DFT results

BEEF-vdW on rev-vdW-DF2 geometries run on pristine Ni(111), ordered monolayer of the carboxylic acid C13H23F3O2 (R-COOH → RCOO* + ½ H2, R = 12,12,12-trifluorododecyl), packing density 3.85 molecules/nm², 1 per supercell (remark: not checked against measurements; uncertain by about 0.2 μB) finished: adsorption-induced change in the spin magnetic moment of the ferromagnetic slab = 0.1 μB per molecule
r2SCAN run on ZnO (P63mc), wurtzite structure, in uniaxial strain normal to (11-20), lateral lattice held finished: relative change in volume ΔV/V0 under 18% tensile strain = 18.0 %
HSE06 run on monoclinic As2Se3, Al_{i}, μi = μi(pure element) for every species (remark: a lower state may be missing; not checked against measurements) finished: formation energy with the Fermi level at midgap = 0.15 eV, stable charge state q at midgap EF = 1 e, defect formation energy at the valence band maximum (q = +3) = -2.28 eV, defect formation energy at the valence band maximum (q = +1) = -0.86 eV, defect formation energy at the valence band maximum (q = -1) = 1.67 eV
PBEsol run on Al2Cu (I4/mcm), V_{Cu}–F_{i} pair (remark: not checked against measurements; only metastable, as the same atoms are lower as a pair) finished: formation energy relative to the most stable F site in the extreme Cu-rich limit, where a native defect has zero formation energy = 1.50 eV, formation energy relative to the most stable F site in the extreme Al-rich limit, where a native defect has zero formation energy = 0.61 eV, formation energy relative to the most stable F site, at the midpoint of the chemical potential range = 1.06 eV
HSE06 run on baddeleyite (O2Zr), O_{i}–Nb_{Zr} pair, charge 0, spin 1/2, about C1 symmetry, nucleus: Nb with 7 O at 1.92 to 2.39 Å, part of the defect, 3.72 Å from the atom with the most spin (remark: not checked against measurements; this charge is never the stable one) finished: ⁹³Nb NQCC = -83.1 MHz, EFG asymmetry parameter η = 0.56
DD-r2SCAN run on w-AlN, vanadium substitutional on aluminum, total magnetization (μB): 1 for q = +1, 2 for q = 0 (remark: such barriers missed their lab check, and real ones can be far lower) finished: height of the crossing point above the initial-state minimum in the configuration coordinate diagram, hole capture at q = 0 = 0.92 eV, Marcus barrier for valence-band hole capture by the 0 charge state = 0.81 eV
PBEsol on r2SCAN geometries run on RuTi (Pm-3m), Hf_{Ti}, chemical potentials bounded by the elemental phases or spontaneous vacancy formation, competing compounds not considered (remark: not checked against measurements) finished: Hf impurity formation energy in the Ru-rich limit, referenced to bulk Hf = -1.23 eV, Hf impurity formation energy in the Ti-rich limit, referenced to bulk Hf = 0.28 eV
rev-vdW-DF2 run on low-cristobalite SiO2(101) (single-silanol coverage: 4.9 nm⁻²), band of the torsion of OH bonded to B (mixed with the bend of OH bonded to Hf and Si; one mode per cell) at the reacting site after the step B-O-H* + Hf(NMe2)4 → B-O-Hf(NMe2)3* + HNMe2 (earlier: BCl3 binds at O-H and loses Cl as HCl, then H2O replaces the grafted group's Cl with OH, releasing HCl (twice)), supercell cross-section 1.6 nm² (remark: such values missed their lab check in r2SCAN+rVV10; the product may have lower forms; less sure, as it couples to atoms that were held) finished: harmonic wavenumber = 491 cm⁻¹
r2SCAN run on InAl3P4 (P-43m), interstitial Zn, an ordered alloy finished: Bader charge of the Zn atom in charge state +2 = 0.67 e, Bader charge of the Zn atom in charge state +1 = 0.47 e, Bader charge of the Zn atom in charge state 0 = -0.07 e
r2SCAN+rVV10//rev-vdW-DF2 run on Co(EtCp)2 adsorbed on Co/Si-terminated CoSi2(110) (remark: the same calculation in rev-vdW-DF2 missed its lab check) finished: chemisorption or physisorption energy (negative if bound) = -1.74 eV, energy of formation from Co(s), CH4(g) and H2(g) = 14.56 eV
r2SCAN run on amorphous mixed oxide of indium, gallium and zinc in the atomic proportions 2:1:3, O atom (bonded to 2 In, 1 Ga and 1 Zn; 2.77 Å from the defect) at an O vacancy (charge 0; the missing O was bonded to 2 In and 1 Zn; nearest metals Zn at 1.3 Å, In at 2.1 Å, In at 2.2 Å, Ga at 2.9 Å and Ga at 3.0 Å) (remark: not checked against measurements; a learned potential made the glass; with the core hole its sign may differ) finished: initial-state contribution to the O 1s binding energy shift from the average over O atoms in the defect-free film = 0.74 eV, initial-state oxygen 1s core-electron binding energy minus that of the same atom without the defect = 0.13 eV
HSE06 run on Sn on Ga's site near the interface of amorphous Al2O3 on amorphous InGa3Zn2O8, 0.7 Å into the amorphous InGa3Zn2O8 from interface 1, at a site bonded to 4 O (remark: one site in one model; includes a wider rearrangement of the stack; not converged with the cell's size; this method missed its lab check) finished: defect effective U parameter centered on charge state 0 = -1.06 eV
r2SCAN + T-matrix and Boltzmann transport run on monoclinic HfO2 (P21/c), Fe on Hf's site, charge -2, 4 unpaired electrons, no free-carrier scattering, 1e20 defects/cm³, 300 K, relaxation-time approximation (remark: this method missed its lab check on dopants that give free carriers; the defect's scattering is probably a little low; leaves out scattering by the defect's spin or reorientation; the host's anharmonic force constants fit less well than usual) finished: frequency below which phonons contribute 50% of κL = 2.2 THz, phonon mean free path at 50% cumulative thermal conductivity = 38 nm
HSE06 run on MgZn3Se4 (P-43m), Ru on Mg's site, an ordered alloy finished: Ru–Se nearest-neighbour bond length for charge +2 = 2.36 Å, displacement of Ru from the lattice site in charge state +2 = 0.02 Å, Ru–Se nearest-neighbour bond length for charge +1 = 2.39 Å, displacement of Ru from the lattice site in charge state +1 = 0.14 Å, Ru–Se nearest-neighbour bond length for charge 0 = 2.54 Å, displacement of Ru from the lattice site in charge state 0 = 0.00 Å
optB88-vdW//rev-vdW-DF2 run on CH2OH adsorbate on Rh(211) precovered with acetylacetonate (acac) at an areal density of 1.7 nm⁻², 1.78 nm² cell, acac: acetylacetonate (remark: the same calculation in rev-vdW-DF2 missed its lab check on clean surfaces) finished: formation energy taking CH4(g), H2O(g) and H2(g) as reference states = 0.54 eV
r2SCAN+rVV10 on rescaled rev-vdW-DF2 geometries run on Sc_Ni defect 1.7 Å beneath the Ni/Si-terminated (111) surface of NiSi, Sc relaxes to an off-site position, axes chosen so that b < a < c (remark: the same calculation in rev-vdW-DF2 missed its lab check on pure metals; a host atom moved far off its site; metastable, as a structure with a displaced host atom lies lower; reference state: metastable, as a structure with a displaced host atom lies lower) finished: energy of segregation from the corresponding site 4.0 Å deep to this site (negative if favorable) = -1.56 eV